Simulation summary

With r2SCAN, we obtain for Ba₃Ag₃Cd₂InGe₆ (F222) a formation energy of -0.41 eV per atom.